Simulation summary

SCAN predicts that ordered Al0.75Ga0.25P0.5Sb0.5 (Pm) (remark: doubtful: it includes the strain energy of another functional's geometry) has an energy of mixing ΔE_mix (reference states: Ga2PSb and Al2PSb, both in space group Pmn21) of 19.37 meV/atom.
DFT-HSE06 gives ordered Al0.5Ga0.5P0.5Sb0.5 (Pm) (remark: doubtful: it includes the strain energy of another functional's geometry) an energy of mixing ΔE_mix (reference states: Ga2PSb and Al2PSb, both in space group Pmn21) of 1.920 meV/atom.